{"formula": "the reaction N2H4* → NH2NH* + H* on Mo(110) precovered with 8.9 Cl per nm²", "case": "1.12 nm² cell", "xc": "RPBE//rev-vdW-DF2", "remark": "the layer rearranges into a higher form than its reference, and a lower one may exist; the barrier may be too high, as the path starts above the reactants' lowest state", "reverse activation barrier from the separately adsorbed products [eV]": 1.43}